Calculated properties

r2SCAN meta-GGA predicts that As8P8Te4 (#14) has a D_calc of 3.89 g/cm³ and a crystal binding energy relative to isolated atoms of 2.93 eV atom⁻¹.
r2SCAN meta-GGA gives Sr2Si5 (#38) a D_calc of 3.34 g/cm³, an E_hull (compound itself excluded from the hull) of 172 meV per atom, a crystal binding energy relative to isolated atoms of 4.04 eV atom⁻¹ and a N(EF) of 0.40 per eV per atom.